Simulation summary

gaseous IrCp | PBE0-D3(BJ)//ωB97X-D3(BJ) (remark: the singlet is spin-contaminated, so the true gap may be twice this; strong spin-orbit coupling is left out) | relative energy of the singlet (triplet taken as zero): 30.0 kJ mol⁻¹
amorphous In-Ga-Zn oxide (In:Ga:Zn = 5:1:6), O atom (bonded to 2 In and 2 Zn; 3.92 Å from the defect) at interstitial H (charge -1; as H on metal; nearest metals Zn at 1.7 Å, Zn at 1.7 Å, Zn at 1.8 Å, In at 2.9 Å and Zn at 3.3 Å) | LAK on r2SCAN geometries (remark: such values missed their lab check; a learned potential made the glass; usually not the lowest form at this charge; includes a lasting rearrangement of the glass) | NQCC C_Q for ¹⁷O: -2.27 MHz
the reaction Ru(acac)3* → Ru(CH3C(O)CHC(CH2)O)(acac)2* + H* on Ru(0001) precovered with 5.0 O per nm², 1.59 nm² cell, acac: acetylacetonate | harmonic transition-state theory on RPBE//rev-vdW-DF2 (remark: may be too fast, as any rise to the separated fragments isn't counted; the reactant is unbound in this method, so this means little) | log10(k_1/s⁻¹), forward step, T = 200 °C: 11.9 | log10(k_1/s⁻¹), forward step, T = 300 °C: 12.0 | log10(k_1/s⁻¹), forward step, T = 400 °C: 12.1
Cu-Al compound Cu3Al (Pmmn), native Cu interstitial (Cu(i)), with b the longer of the a and b axes | PBEsol + defect scattering theory (remark: not checked against measurements; may not be converged with the cell's size; a host atom left its site as it relaxed; another form has nearly the same energy) | Δρ_0,avg/c in the dilute limit: 6.07 μΩ cm per at.%
amorphous Ta2O5 with 4.7 OH per nm², reaction O-H* + Ru(chd)(CO)3 → O-Ru(CO)3(chd·H)* (Ru(chd)(CO)3 = tricarbonyl(1,3-cyclohexadiene)ruthenium), 1.27 nm² cell, gas at 10 Pa | transition-state theory on ωB97M-V//r2SCAN+rVV10 (remark: r2SCAN+rVV10 missed its lab check on sticking probabilities; one patch of a glass that a learned potential made; other bonds change too; the slab has a lower form; with estimated vibrations) | log10(k_rev/s⁻¹) at 250 °C: 3.8
SiFI3 adsorbed on Si-terminated NbSi2(10-12) | detailed balance with unit sticking on rev-vdW-DF2 (remark: this method missed its lab check on binding energies) | log10 of the thermal desorption rate constant k_des in s⁻¹ at 200 °C: 9.8 | log10 of the thermal desorption rate constant k_des in s⁻¹ at 300 °C: 11.0 | log10 of the thermal desorption rate constant k_des in s⁻¹ at 400 °C: 11.9
gaseous MoO(acac), name: (acetylacetonato)oxomolybdenum | ωB97M-V without VV10//ωB97X-D3(BJ) (remark: a ground state's spin is unsure) | μ_tot: 5.12 D
ferroelectric o-phase (Pca21) Hf0.5Zr0.5O2 (111) layer between two grounded Ru (0001) contacts, 6 cation planes thick, ordered alloy, hcp Ru strained to fit the film, abrupt single-domain model, polarization counted from cubic fluorite, with 1/2 O added and 1/2 H added for each outermost cation at its top interface, polarized toward the top interface | r2SCAN+rVV10 (remark: not checked against measurements; the film became distorted at an interface) | electric field across the film thickness (negative when opposing the polarisation): 4.3 MV/cm
dissociative ionization of gaseous Nb(NH2)2 by electron impact to give Nb(NH2) + NH2⁺ + 2 e⁻ | PBE0-D3(BJ)//ωB97X-D3(BJ) (remark: not checked against measurements) | 0 K thermochemical threshold energy: 14.96 eV
beta-Si3N4 (P63/m), pair made of a C-for-N substitution and a B-for-Si substitution (C(N)–B(Si)), charge -1, spin 1/2, on the N site with 3 Si at a mean 1.73 Å, about Cs symmetry, nucleus: N with 3 Si at 1.73 to 1.74 Å, 2.86 Å from the atom with the most spin, mean of 2 alike | HSE | isotropic hyperfine parameter A_iso of ¹⁴N: 6.19 MHz | dipolar hyperfine coupling T of ¹⁴N (A∥ = A_iso + 2T): 2.84 MHz | quadrupolar coupling constant C_Q for nitrogen-14: -2.09 MHz | electric field gradient asymmetry parameter: 0.07 | Voronoi spin population of the atom: 0.051 electrons | site-projected net spin of s character (PAW sphere): 0.003 electrons
H-covered GaN(0001), neutral Al atom on Ga's site, H on three top atoms in four, 1.05 nm² cell | r2SCAN+rVV10 | Bader charge of the Al atom (in the top atomic layer (a covered site)): 2.44 e | Bader charge of the Al atom (in the top atomic layer (a threefold site)): 2.45 e | Bader charge of the Al atom (in the third atomic layer): 2.50 e | Bader charge of the Al atom (in the fifth atomic layer): 2.50 e
amorphous SiO2 with 4.1 Si-CH3 per nm², C atom (in C6H10; bonded to 2 C, and to C of the surface) of reacted 3-hexyne (turned into C7H13 (with CH3 from the slab, on Si)), coverage 0.69 per nm² | r2SCAN on r2SCAN+rVV10 geometries (remark: one small patch, and a learned potential made the glass; other products may be lower) | net Bader charge of the carbon atom in the ground state: 0.02 e | q_Bader(C) with the core hole (hole charge included): -1.16 e | gain in QTAIM electron population of the adsorbate due to the core hole (exaggerates the charge transfer): 0.65
amorphous Ta50C25N25 with one Ta atom replaced by Au, unweighted average over sites | RPBE on r2SCAN geometries (remark: not checked against measurements; a learned potential made the glass; some hops don't start from their lowest state; some hops differ from the host atom's; only 1 site gave a value; sites were chosen for an easy hop of the host's atom) | vacancy-hop activation energy relative to Ta self-diffusion (migration barrier difference minus binding energy): -1.27 eV
Si(100)-(2×1):H,OH with one of each on every dimer and all OH along the same edge of the row, surface Si atom (bonded to O and 2 Si, and to F of the adsorbate; 1.3 Å below the adsorbate-free surface's top heavy atom) beside reacted NF3 (split into N (on Si) and 3 × F (on Si)), coverage = 0.85/nm2 | r2SCAN+rVV10 (remark: other products may be lower) | d_Si-O: 1.62 Å | shortest Si-Si bond distance: 2.36 Å | longest Si–Si bond: 2.39 Å | length of the Si-F bond to the adsorbed species: 1.80 Å
amorphous In-Ga-Zn oxide (In:Ga:Zn = 1:3:2), O atom (bonded to 2 Ga and 1 Zn at 1.83 to 1.93 Å), defect-free, quenched sample 2 | r2SCAN with semicore states (remark: such values missed their lab check; a learned potential made the glass) | NQCC C_Q for ¹⁷O: 5.13 MHz
a-InGaZnO4 at a low density of 5.24 g/cm³, Zn atom (neighbours O at 1.98, 1.98, 2.01 and 2.09 Å; nearest metal Zn at 2.80 Å; 4.44 Å from the defect) at interstitial H (charge 0; as H on metal; nearest metals Zn at 1.7 Å, In at 2.2 Å, Zn at 2.5 Å, Ga at 2.8 Å and In at 3.1 Å) | HSE06 on r2SCAN geometries (remark: a learned potential made the glass; the structure isn't a minimum in HSE06; this form is never the stable one in HSE06) | spin-up minus spin-down s-electron count in the atomic PAW sphere: -0.001 electrons | atomic p spin population (PAW sphere): 0.003 electrons | d-orbital spin population in the atom's PAW sphere: 0.005 electrons